Computed values

Ag3Au2Ga (space group Pmm2)
functional: r2SCAN
average volume per atom: 17 A^3/atom